Simulation summary

When the F_i-Hf_In complex in bixbyite indium oxide (charge +1, spin 1/2, on the In site with 6 O at a mean 2.19 Å, about C1 symmetry, nucleus: Hf with 1 F at 2.07 Å and 6 O at 2.07 to 2.17 Å, part of the defect, 2.12 Å from the atom with the most spin) is calculated with DFT-HSE06 (remark: a lower, rearranged state exists; the isotropic part lacks core polarization), the ¹⁷⁷Hf Fermi contact hyperfine interaction is -15.5 MHz and the ¹⁷⁷Hf dipolar HFC A_dip (A∥ = A_iso + 2A_dip) is 0.50 MHz.
When a free-standing (001) film of 6 cation layers cut from tetragonal (P42/nmc) Hf0.5Zr0.5O2 (indexed on a 3.6 × 3.6 × 5.2 Å cell, Hf and Zr in alternate planes, bare) is calculated with one-shot HSE06 on r2SCAN+rVV10 orbitals and geometries (remark: not checked against measurements; it may have no barrier to the lower form; only metastable), the surface energy (mean of both faces) is 1.30 J/m² and the energy with respect to the bulk monoclinic (P21/c) phase is 471.6 meV per cation.
When a F monomer on Ir(100) is calculated with RPBE (remark: the same calculation in r2SCAN+rVV10 missed its lab check on barriers), the surface migration energy by the hopping mechanism, easiest direction is 0.134 eV.
When the reaction Zr(N(CH3)2)2(Cp)* → Zr(N(CH3)2)(Cp)* + N(CH3)2* on Al-terminated D023-ZrAl3(110) is calculated with rev-vdW-DF2 (remark: this method puts whole depositions too far uphill), the reaction energy with each species adsorbed separately is -0.78 eV.